Computed values

vdW-DF3-opt2 gives monoclinic NbTa3O10 [Cm] (under biaxial strain of +0.8% in the (001) plane) a theoretical band-gap energy of 1.92 eV. r²SCAN predicts that orthorhombic Pd2LiCs3H4 [Amm2] has a cell volume per atom of 24.3 A^3/atom. r²SCAN gives orthorhombic WBi2O6 [Aea2] (under biaxial strain of -3% in the (001) plane) a theoretical minimum direct energy gap of 2.369 eV. In experiments on Fe (γ (fcc), Fm-3m), the ordered moment is 0.7 μB (for Fe, approximate, metastable γ-Fe at low temperature). AM05 predicts that cubic Fe [Fm-3m] (remark: doubtful) has a largest local spin magnetic moment μ_spin of 0.329 μ_B. TM gives monoclinic C4H12AgN2O6 [C2/c] (remark: doubtful: it includes the strain energy of another functional's geometry) a formation enthalpy of -0.58 eV per atom. In the lab, LiH (Fm-3m) shows a Poisson's ratio of 0.08 (polycrystal, 298 K, 7Li isotope, ultrasound), a longitudinal speed of sound of 10.67 km/s (polycrystal, 298 K, 6Li isotope, ultrasound), a transverse speed of sound of 6.7 km/s (polycrystal, 298 K, 7Li isotope, shock waves) and a Debye temperature of 1190 K (calorimetric, 7LiH, low-temperature value). GGA-PBEsol gives cubic LiH [Fm-3m] a Voigt-Reuss-Hill Poisson ratio ν_VRH of 0.068, a polycrystalline P-wave velocity of 10.82 km/s, a speed of sound (shear waves, polycrystal) of 7.365 km/s and a Debye temperature ΘD from the average sound velocity of 1203 K. PET-OMAD-S (machine-learned potential) predicts that cubic LuLiCs2I6 [Fm-3m] has a Hill-averaged shear modulus GH of 4.58 GPa, a Young's modulus (Voigt–Reuss–Hill average) of 12.36 GPa, a c11 of 19.38 GPa, a c12 of 11.00 GPa, a c44 of 4.85 GPa and a Voigt-Reuss-Hill Poisson ratio ν_VRH of 0.351. WC predicts that orthorhombic PtCa2O4 [Cmmm] has an incompressibility of 110 GPa. GFN1-xTB (tight binding) predicts that rhombohedral Bi8Te3 [R-3m] (ε_[0001] = -2%, uniaxial) has a cell volume per atom of 32.2 A^3/atom. SevenNet-l3i5 (machine-learned potential) predicts that monoclinic Cu6Ni [C2/m] has a cell volume per atom of 11.6 A^3/atom. r2SCAN+rVV10 predicts that HfZrCu2Ga2 [P-3m1] has a cell volume per atom of 16.1 A^3/atom. r²SCAN predicts that trigonal Ta5ZrC3Ge3 [P3m1] has a formation enthalpy of 0.09 eV per atom.